First-principles data

ωB97M-V/SMD//B3LYP-D4 run on the second transition state in the aqueous cleavage of the B-N bond of B(OH)2-NHB(NH2)2 (a cluster model of boron nitride) by water (helped by H3PO4), 3 further explicit waters, etchant at 1 mol/L, associative path; at this point: H transfer finished: Wiberg bond order (WBO) of the boron–nitrogen bond to the leaving group = 0.58, intrinsic atomic orbital (IAO) charge on the B center = 0.88 e, intrinsic atomic orbital (IAO) charge of the departing nitrogen = -0.72 e